DFT results

* baddeleyite (zirconia), Se(O) center, charge +3, spin 1/2, on the O site with 3 Zr at a mean 2.09 Å, about C1 symmetry, nucleus: Zr with 6 O at 2.03 to 2.33 Å and 1 Se at 2.98 Å, 2.98 Å from the atom with the most spin: HSE06 hybrid DFT (remark: this charge is never the stable one; the isotropic part lacks core polarization) axial ⁹¹Zr hyperfine coupling b (A∥ = a + 2b) -5.25 MHz